Computed values

Compound & Symmetry & System & Theory & Quadrupole coupling constant C$_{Q}$(²⁷Al) [MHz] & Voronoi spin population of the atom [electrons] \\
\hline
alpha-alumina & R$\bar{3}$c, rhombohedral & substitutional nitrogen on the oxygen site, charge 0, spin 1/2, about C2 symmetry, nucleus: Al with 5 O at 1.86 to 2.00 Å and 1 N at 1.89 Å, 1.89 Å from the atom with the most spin, mean of 2 alike & PBEsol on HSE06 geometries & -5.90 & 0.003 \\